Computed values

formula, symmetry, case, functional, remark, result
Mn2AlGa2, Cmmm, -, PBEsol, -, average DOS within approximately ±0.2 eV of the Fermi level 0.623 states/eV per atom; near-E_F spin polarization -28.11 %; maximum atom-resolved spin moment 2.481 μB
Ag, Fm-3m, -, PBEsol, doubtful, average DOS within approximately ±0.2 eV of the Fermi level 0.263 states/eV per atom
sphalerite-type CuF, -, -, r2SCAN, -, average DOS within approximately ±0.2 eV of the Fermi level 1.331 states/eV per atom; Fermi-surface average of v_F 0.869 10⁵ m/s; ΔE (vs. I4/mmm phase) 82.23 meV/atom
orthorhombic Fe5Ni3, "Cmm2, #35", pressure: 12 GPa, LDA (VWN), -, average DOS within approximately ±0.2 eV of the Fermi level 1.126 states/eV per atom; near-E_F spin polarization 4.29 %; maximum atom-resolved spin moment 2.254 μB
monoclinic Ti3HfSi2Ge2, "Pm, #6", -1% [100] uniaxial strain, PBE, -, "average DOS within approximately ±0.2 eV of the Fermi level 0.295 states/eV per atom; E_strained − E_unstrained 1.180 meV/atom; uniaxial stress (+ tensile, − compressive) -2.400 GPa"
1T-RhTe2, -, -1.2% equibiaxial strain in (0001), PBE, -, average DOS within approximately ±0.2 eV of the Fermi level 0.517 states/eV per atom; Fermi-surface average of v_F 6.575 10⁵ m/s; E_strained − E_unstrained 2.653 meV/atom; average in-plane stress (σ_xx + σ_yy)/2 (tensile > 0) -1.520 GPa
IrO2, P42/mnm, -1% biaxial strain in the (110) plane, optB88-vdW, -, average DOS within approximately ±0.2 eV of the Fermi level 0.487 states/eV per atom
tetragonal Cu5Ag2Mn3, "P4/mmm, #123", -, rSCAN, -, average DOS within approximately ±0.2 eV of the Fermi level 0.411 states/eV per atom; near-E_F spin polarization -25.81 %; maximum atom-resolved spin moment 3.794 μB
MoRu2Al, Fm-3m, at 6 GPa, PBE, -, average DOS within approximately ±0.2 eV of the Fermi level 0.842 states/eV per atom; Fermi-surface average of v_F 2.638 10⁵ m/s
tetragonal Co6NbTa, "P4/mmm, #123", "+4.5% [001] uniaxial strain, lateral dimensions fixed", WC, -, average DOS within approximately ±0.2 eV of the Fermi level 1.085 states/eV per atom
orthorhombic Si2GeSn, "Pmma, #51", -, PW91, -, average DOS within approximately ±0.2 eV of the Fermi level 0.109 states/eV per atom
rocksalt LaS, "Fm-3m, #225", pressure: 1 GPa, PBE, -, average DOS within approximately ±0.2 eV of the Fermi level 0.577 states/eV per atom; Fermi-surface average of v_F 6.891 10⁵ m/s; polarization-averaged intraband plasma energy 5.747 eV; direction-averaged ρλ 11.18 10⁻¹⁶ Ω m²
tetragonal Ti3Hf2N5, "I4/mmm, #139", -, PBEsol, -, average DOS within approximately ±0.2 eV of the Fermi level 0.380 states/eV per atom
trigonal Pt2NbS2Te4, "P3m1, #156", -, r2SCAN, -, average DOS within approximately ±0.2 eV of the Fermi level 0.547 states/eV per atom
orthorhombic NbBiK2O6, "Pmm2, #25", -, rev-vdW-DF2, -, average DOS within approximately ±0.2 eV of the Fermi level 0.255 states/eV per atom
SnSTe, P-6m2, on the lattice of ReSTe, PBE+D3(BJ), -, average DOS within approximately ±0.2 eV of the Fermi level 0.428 states/eV per atom
hexagonal MoRuCN, "P63mc, #186", -, r2SCAN, -, average DOS within approximately ±0.2 eV of the Fermi level 0.723 states/eV per atom
trigonal Al2Ga2N3As, "P3m1, #156", shear strain of +3.6% between the [0001] and [1-100] directions, PBE+D3(BJ), "doubtful: the average over energy may be far from the value at the Fermi level itself, and can even change the other way", average DOS within approximately ±0.2 eV of the Fermi level 0.115 states/eV per atom
cubic BaInH3, "Pm-3m, #221", -, PBEsol, -, average DOS within approximately ±0.2 eV of the Fermi level 0.396 states/eV per atom
umangite (Cu3Se2), -, -, r2SCAN, -, average DOS within approximately ±0.2 eV of the Fermi level 0.843 states/eV per atom
rhombohedral CrTiN2, "R-3m, #166", pressure: 6 GPa, PBEsol, -, average DOS within approximately ±0.2 eV of the Fermi level 0.321 states/eV per atom; Fermi-surface average of v_F 4.875 10⁵ m/s; near-E_F spin polarization -30.98 %; maximum atom-resolved spin moment 2.141 μB
3R-CaSi2, -, +1.2% equibiaxial strain in (0001), PBE, -, average DOS within approximately ±0.2 eV of the Fermi level 0.237 states/eV per atom; Fermi-surface average of v_F 4.085 10⁵ m/s; E_strained − E_unstrained 3.075 meV/atom; average in-plane stress (σ_xx + σ_yy)/2 (tensile > 0) 1.779 GPa
hexagonal ReMoTe4, "P-6m2, #187", -, rVV10, -, average DOS within approximately ±0.2 eV of the Fermi level 0.656 states/eV per atom
trigonal MoTiN2, "P3m1, #156", -3% equibiaxial strain in (0001), PBE, -, average DOS within approximately ±0.2 eV of the Fermi level 0.491 states/eV per atom; maximum atom-resolved spin moment 0.000 μB; E_strained − E_unstrained 37.33 meV/atom; average in-plane stress (σ_xx + σ_yy)/2 (tensile > 0) -21.05 GPa